Computed values

According to DFT (LDA), a P atom occupying a S lattice site (site 2 of 2) in Cu2B2S3Se (space group C2) (1 in 12) (remark: doubtful: it includes the strain energy of another functional's geometry) has a ΔE_sub of 1.30 eV.
At the r²SCAN+D3(BJ)-ATM level, a Sb atom occupying a Zr lattice site in rock-salt ZrN (1 in 16) shows a ΔE_sub of 7.26 eV.
According to DFT (r2SCAN), a Si atom occupying an As lattice site in AlIn4P3As2 (space group Cm) (1 in 6) (remark: doubtful) has a ΔE_sub of 2.02 eV.
According to DFT (LDA), a Cr atom occupying a Rh lattice site in B2 InRh (1 in 16) (remark: doubtful: it includes the strain energy of another functional's geometry) has a ΔE_sub of 2.13 eV.